DFT results

Calculations on a (010) slab of RbK2Cl3 in #71 (12.7 Å thick layer) with TPSS yield a VBM depth below vacuum of 6.16 eV.
Calculations on CaMg$_{2}$Tl$_{4}$Al$_{2}$ in C2/m, No. 12 with PBEsol yield a reflectivity R(λ = 589 nm) of 77.42 %, a 589 nm refractive index of 1.899, an extinction coefficient κ (λ = 589 nm) of 5.025, a 193 nm refractive index of 0.282 and an extinction coefficient κ (λ = 193 nm) of 1.704.